DFT results

1. amorphous hydrogenated silicon carbide (a-SiC:H) containing 42 at.% hydrogen (Si₄₀C₄₄H₆₀ model), reaction Si-H + H2 → Si-H + H2 of one molecule with one Si-H bond, at one 1.49 Å bond picked for a low transition state, with the attacked Si bonded to 1 H and 3 C, and the leaving H to 1 Si, at the transition state: r2SCAN+rVV10 (remark: the glass is a bond-switching model; other bonds change too) q_Bader(attacked Si) 2.77 e, q_Bader(leaving H) -0.33 e, Bader charge of the molecule's attacking hydrogen -0.51 e, transferred-H Bader charge 0.06 e
2. organosilicate glass (SiCOH) in porous form (methyl:Si = 2:3, cell formula Si₂₇C₁₈O₄₅H₅₄), reaction Si-O + NH3 → Si-NH2 + H-O of one molecule with one Si-O bond, unreacted molecule next to one representative bond, d(Si–O) = 1.62 Å, ∠Si–O–Si = 152°, attacked Si bound to 3 O + 1 C, leaving O to 2 Si: r2SCAN+rVV10 (remark: the glass is a bond-switching model) q_Bader(attacked Si) 3.16 e, q_Bader(leaving O) -1.65 e, Bader charge on the N atom of the molecule -1.19 e, transferred-H Bader charge 0.41 e
3. hydrogenated amorphous silicon carbonitride (a-SiCN:H, 39 at.% H, Si₃₆N₂₂C₂₈H₅₄ cell), reaction Si-N + CH3OH → Si-OCH3 + H-N of one molecule with one Si-N bond, at one 1.77 Å bond picked for a low transition state, with the attacked Si bonded to 2 N and 2 C, and the leaving N to 1 H and 2 Si at angles of 116° and 118° to the bond, in the product: r2SCAN+rVV10 (remark: the glass is a bond-switching model; the attacked bond doesn't fully break) q_Bader(attacked Si) 2.94 e, q_Bader(leaving N) -1.62 e, Bader charge on the O atom of the molecule -1.38 e, transferred-H Bader charge 0.41 e